Calculated properties

formula  case  theory  remark  highest zinc 2p binding-energy shift among the 5 sites occupied by zinc, with that element's mean in the defect-free film taken as zero [eV]  1-sigma scatter of the Zn 2p core-electron binding energy shift (ΔCEBE) across 5 sites where the atom concerned is zinc [eV]
a-InGaZnO₄ (cooling rate 270 K/ps)  nearest metal to an H on metal at an O vacancy holding two H (charge 0)  r2SCAN ΔSCF  not checked against measurements; a learned potential made the glass; some sites include a lasting rearrangement of the glass  0.28  0.08